First-principles data

Crystal	Space group	System	Theory	Remark	ΔE_sub [eV]
hexagonal MgB2	-	arsenic atom occupying a magnesium lattice site, site fraction 1/18	DFT-PBEsol	doubtful	2.18
CoO2	-	Ni substituting for Co in a sheet, 1 in 12	BEEF-vdW	doubtful: it includes the strain energy of another functional's geometry	0.52
theta-Al2O3	C2/m	Sc substituting for Al (6-fold site), 1 in 24	r2SCAN+rVV10	-	-0.86
In5Ga3P8	No. 1	tin atom occupying an indium lattice site (site 1 of 5), site fraction 1/10	hybrid DFT (HSE06)	doubtful	1.63
Ca3WO6	No. 148	tantalum atom occupying a tungsten lattice site (site 1 of 2), site fraction 1/4	vdW-DF-cx	doubtful: it includes the strain energy of another functional's geometry	0.07
MoCrC2	P-3m1	V substituting for Cr (site 1 of 2), 1 in 8	MACE-MPA-0 (machine-learned potential)	-	-0.88
In7GaP6Sb2	No. 8	mercury atom occupying an indium lattice site (site 4 of 5), site fraction 1/14	DFT (r2SCAN)	-	1.42
alpha-B	-	substitutional lithium dopant (6-fold site), site fraction 1/48	MACE-MPA-0 (machine-learned potential)	-	1.60